DFT (r2SCAN) predicts that Cu4Te5Se (No. 59) has a formation energy of 0.0 eV/atom.

hybrid DFT (HSE06) gives V3WS6 (No. 182) a calculated direct band gap of 0.65 eV.

DFT (r2SCAN) predicts that CaAl2Si2 (No. 164) has a plasma energy ħω_p of 1.35 eV, a r.m.s. Fermi speed of 4.01 ×10⁵ m/s, a figure of merit ρ0λ of 116 ×10⁻¹⁶ Ω m², a minimum plasma energy ħω_p of 0.90 eV, a maximum plasma energy ħω_p of 1.52 eV and a ρ0λ along the best axis of 94.3 ×10⁻¹⁶ Ω m².

r2SCAN+U+rVV10 gives Tl2MoSCl5 (No. 107) a modulus of the Mo atomic spin moment with SO coupling of 0.97 μB and a modulus of the S atomic spin moment with SO coupling of 0.28 μB.

DFT (r2SCAN) gives LaAu3Si2 (No. 12) a lanthanum 5d occupation number per atom of 2.2, a normalized first moment of the occupied La 5d projected density of states about EF of -2.84 eV, a lanthanum 4f occupation number per atom of 0.2, a normalized first moment of the occupied La 4f projected density of states about EF of -2.17 eV, a gold 5d occupation number per atom of 9.6 and a normalized first moment of the occupied Au 5d projected density of states about EF of -5.12 eV.

r2SCAN+rVV10 gives KYbAsS4 (No. 11) a formation energy of -1.2 eV/atom.

DFT (r2SCAN) gives RbLiLa2O4 (Cmcm) a mean Bader basin volume V_Bader of Rb of 26.1 Å³, a mean Bader basin volume V_Bader of Li of 3.1 Å³, a mean Bader basin volume V_Bader of La of 19.5 Å³ and a mean Bader basin volume V_Bader of O of 17.4 Å³.

DFT (r2SCAN) gives Rb2BiPaO6 (Fm-3m) a calculated lowest direct bandgap including spin-orbit interaction of 2.00 eV.

r2SCAN+U gives TlMn3(CO3)4 (R32) a mean Bader effective charge QB of Tl of 1.18 e, a mean Bader effective charge QB of Mn of 1.65 e, a mean Bader effective charge QB of C of 2.37 e and a mean Bader effective charge QB of O of -1.30 e.

DFT (r2SCAN) gives Y6InS4 (No. 63) an yttrium 4d occupation number per atom of 2.1, a normalized first moment of the occupied Y 4d projected density of states about EF of -3.02 eV, an indium 5s occupation number per atom of 1.2, a normalized first moment of the occupied In 5s projected density of states about EF of -5.65 eV, an indium 5p occupation number per atom of 2.6 and a normalized first moment of the occupied In 5p projected density of states about EF of -1.65 eV.

DFT (r2SCAN) gives ZrAgAu (Imm2) an average interband ε₂ between 800 and 2500 nm of 20.

DFT (r2SCAN) gives Hf3Ni5 (No. 63) an interband imaginary permittivity ε″ at 3 eV of 14 and an interband imaginary permittivity ε″ at 5 eV of 8.7.

r2SCAN+U gives Rb6CuSi2O8 (P-1) a maximum integrated spin magnetization within an atomic sphere of 0.62 μB.

r2SCAN+rVV10 shifted to the HSE06 gap gives Ba2AuAs (No. 225) an absorption coefficient at 589 nm from direct transitions of 41 per μm and a η_max of an ideal 0.5 μm thick solar cell (direct transitions only) of 22.1 %.

DFT (r2SCAN) predicts that Sr2LuNbO6 (No. 14) has an energy above the ground-state hull of 0.0 meV per atom, an E_coh per atom of 6.54 eV/atom and a density of 6.50 g/cm³.

DFT (r2SCAN) gives Cs3RbAu4 (No. 47) an electron effective mass m* of 0.29 mₑ.

DFT (r2SCAN) predicts that La4ScZn5 (No. 123) has a mean Bader basin volume V_Bader of La of 25.5 Å³, a mean Bader basin volume V_Bader of Sc of 13.4 Å³ and a mean Bader basin volume V_Bader of Zn of 26.3 Å³.

r2SCAN+rVV10 gives NaTl3Sb2Te6 (No. 12) a ρ × λ (worst axis) of 48.5 ×10⁻¹⁶ Ω m².

r2SCAN+rVV10 predicts that β-cesium monoantimonide (No. 14) has a calculated lowest direct bandgap including spin-orbit interaction of 0.73 eV. Experimentally, CsSb (P212121) has a band gap of 0.8 eV.

DFT (r2SCAN) predicts that ThNi2H2 (No. 191) has a CIELAB lightness of 82, an a* of 0.00, a color parameter b* of 8 and a C*ab of 8.

DFT (r2SCAN) predicts that Pr2Ni12P7 (No. 174) has a formation energy of -0.8 eV/atom.

DFT (r2SCAN) predicts that Na2PaNpN4 (No. 10) has an E(VB) − E(VB−1) in the spin channel of the valence-band maximum of 0.31 eV.

DFT (r2SCAN) predicts that Cr2Rh3Ir3 (No. 47) has a formation energy of -0.2 eV/atom.

DFT (r2SCAN) gives CaGa6Al2 (No. 71) a formation energy of -0.1 eV/atom.

DFT (r2SCAN) gives Y6GeSe3S2 (No. 12) a Vzz(S) of 0.50 ×10²¹ V/m², a ηQ(S) of 0.06, an absolute value of the nuclear quadrupole coupling constant of sulfur of 0.835 MHz and a highest S NQR frequency of 0.418 MHz.

DFT (r2SCAN) gives briartite (Cu2FeGeS4) a germanium 4p occupation number per atom of 2.2, a sulfur 3p occupation number per atom of 4.8 and a DOS-weighted average of E − E_VBM over occupied S 3p states of -4.25 eV.

DFT (r2SCAN) gives Ba2Ir2Sn2N (No. 12) a ρ × λ (worst axis) of 42.9 ×10⁻¹⁶ Ω m².

DFT (r2SCAN) gives Cr3Pd12Au (No. 123) a minimum Cr–Pd interatomic distance of 2.72 angstrom, a nearest-neighbour Pd–Pd distance of 2.74 angstrom and a minimum Pd–Au interatomic distance of 2.76 angstrom.

DFT (r2SCAN) gives YNi2Zn4 (No. 136) a stiffness matrix element C11 of 142 GPa, a stiffness matrix element C12 of 97.8 GPa, a stiffness matrix element C13 of 92.7 GPa, a stiffness matrix element C33 of 177 GPa, a stiffness matrix element C44 of 46.2 GPa and a stiffness matrix element C66 of 50.0 GPa.

DFT (r2SCAN) predicts that SrRuAl11 (No. 12) has a hyperbolic bandwidth of 0.00 eV and an average interband ε₂ between 800 and 2500 nm of 65.

DFT (r2SCAN) gives BaSr11 (No. 123) a barium 5p occupation number per atom of 6.0 and a normalized first moment of the occupied Ba 5p projected density of states about EF of -14.75 eV.

DFT (r2SCAN) gives Sc4Rh2PdGa (R-3m) a D(EF) of 0.48 per eV per atom.